Simulation summary

Calculations on a (1 0 0) slab of Sr2Sb2Te (I4/mmm) (d_slab = 4.3 Å) with PBEsol yield a valence band maximum below the vacuum level of 3.80 eV.
Calculations on a (1 0 0) slab of HgZn4S4Se (Imm2) (d_slab = 5.8 Å) with r²SCAN yield a valence band maximum below the vacuum level of 5.85 eV.
Calculations on a (0 1 0) slab of scandium(III) selenide (P2_1/m) (d_slab = 5.7 Å) with r²SCAN+D3(BJ)-ATM yield a valence band maximum below the vacuum level of 5.59 eV.
Calculations on a (0 0 1) slab of CsC2N5 (C2/c) (d_slab = 9.0 Å) with HSE06 yield a valence band maximum below the vacuum level of 7.40 eV.
With r²SCAN+D3(BJ)-ATM, we obtain for the (11-20) surface of GaAl3N3As (P3m1) (4.9 Å film) a valence band maximum below the vacuum level of 5.01 eV.
With HSEsol, we obtain for a two-dimensional crystal of Hf2SnSe6 a valence band maximum below the vacuum level of 6.46 eV.
With r²SCAN, we obtain for a (1 0 0) slab of NaH3ZnO3 (P4_2bc) (d_slab = 10.7 Å) a valence band maximum below the vacuum level of 5.78 eV.
Calculations on the (110) surface of K2LiGaAs2 (Cmce) (14.4 Å film) with r²SCAN+rVV10+SOC yield a valence band maximum below the vacuum level of 3.53 eV.
With HSE06, we obtain for a (0 1 0) slab of FeBi2F8 (C2/m) (d_slab = 11.0 Å) a valence band maximum below the vacuum level of 5.84 eV.
Calculations on a film with its surfaces parallel to the (11-20) planes of KCuTe (about 11 Å thick, orientation given in the ordered crystal's axes, with sodium in place of the outermost potassium) with PBEsol yield a valence band maximum below the vacuum level of 4.44 eV.
With HSE06, we obtain for a (1 1 0) slab of SrCaGe (F-43m) (d_slab = 5.2 Å) a valence band maximum below the vacuum level of 2.98 eV.
With r²SCAN, we obtain for a (1 0 0) slab of SrSn2Te3 (Immm) (d_slab = 9.1 Å) a valence band maximum below the vacuum level of 4.30 eV.
With r²SCAN, we obtain for a (0001) slab of alpha-gallium oxide (d_slab = 9.0 Å) a valence band maximum below the vacuum level of 7.03 eV.
Calculations on a two-dimensional crystal of TiSnS3Se with r²SCAN (remark: doubtful) yield a valence band maximum below the vacuum level of 6.32 eV.
With PBEsol, we obtain for a (11-20) slab of CdZn2Se3 (P3m1) (d_slab = 6.1 Å) a valence band maximum below the vacuum level of 5.66 eV.
Calculations on the (110) surface of Al2SiSe (I-42d) (8.0 Å film) with PBEsol yield a valence band maximum below the vacuum level of 5.15 eV.
With HISS, we obtain for a (1 0 0) slab of Ga3NAsSb (Imm2) (d_slab = 5.6 Å) a valence band maximum below the vacuum level of 4.85 eV.
With PBEsol, we obtain for the (010) surface of Pb4SnS4Se (Imm2) (8.9 Å film) a valence band maximum below the vacuum level of 4.30 eV.
Calculations on a (1 0 0) slab of In4AlP3Sb2 (I-4m2) (d_slab = 4.3 Å) with HSE06 yield a valence band maximum below the vacuum level of 5.09 eV.
Calculations on a (0 1 0) slab of Ba2ZnAsSb (P2_1/m) (d_slab = 11.5 Å) with HSE06 yield a valence band maximum below the vacuum level of 3.88 eV.
With r²SCAN, we obtain for a (1 0 0) slab of barite (barium sulfate) (d_slab = 13.3 Å) a valence band maximum below the vacuum level of 5.28 eV.
Calculations on a two-dimensional crystal of Pb2HgO2Cl2 (C2/m) (1L) with GAM yield a valence band maximum below the vacuum level of 5.99 eV.
Calculations on a (1 1 0) slab of calcium silicon nitride (I-42d) (d_slab = 3.7 Å) with LDA yield a valence band maximum below the vacuum level of 4.26 eV.
Calculations on a (11-20) slab of CsGeBiBr6 (P312) (d_slab = 3.6 Å) with r²SCAN yield a valence band maximum below the vacuum level of 6.53 eV.
Calculations on a (1 0 0) slab of Fr2AsOF5 (I4mm) (d_slab = 12.7 Å) with SCAN yield a valence band maximum below the vacuum level of 6.00 eV.
Calculations on a two-dimensional crystal of Hf4ZrS4Se6 (Cm) (1L) with r²SCAN+D3(BJ) yield a valence band maximum below the vacuum level of 6.10 eV.
Calculations on a two-dimensional crystal of GaAlSe3 (C2/m) (2-layer) with GAM yield a valence band maximum below the vacuum level of 5.83 eV.
With HSE06, we obtain for the (100) surface of KBH4 (P42/nmc) (7.0 Å film) a valence band maximum below the vacuum level of 7.23 eV.
With r²SCAN+SOC, we obtain for a (0 0 1) slab of cesium tribromide (Pnma) (d_slab = 14.3 Å) a valence band maximum below the vacuum level of 6.60 eV.
Calculations on a film with its surfaces parallel to the (110) planes of Sr2AuBi (thickness ≈ 8 Å, Sb substituted for the outermost Bi) with HSE12s+SOC yield a valence band maximum below the vacuum level of 3.04 eV.
With HISS, we obtain for a (11-20) slab of SrHfP2 (R3m) (d_slab = 7.6 Å) a valence band maximum below the vacuum level of 3.98 eV.
Calculations on a (0 1 0) slab of BaScAuSe3 (P2_1/m) (d_slab = 4.1 Å) with TASK yield a valence band maximum below the vacuum level of 5.42 eV.